{"compound": "TaNbWRu", "space_group": "F-43m", "method": "PBEsol", "volume [Å³/atom]": 16.0}